Computed values

* free-standing 2H-MoS₂ monolayer with an Re interstitial inside the layer: rev-vdW-DF2 equilibrium charge state at midgap 0.00 e
* cesium adatom on a free-standing trigonal-prismatic (2H) WSe₂ monolayer: dielectric-dependent range-separated hybrid r²SCAN equilibrium charge state at midgap 1 e, most positive thermodynamically stable charge 1 e, minimum stable defect charge q_min 0.00 e
* nitrogen adatom on a single layer of GaS in vacuum, with no substrate: rev-vdW-DF2 equilibrium charge state at midgap 0.00 e
* hydrogen adatom on a single layer of TiS₃ in vacuum, with no substrate: rev-vdW-DF2 equilibrium charge state at midgap 1 e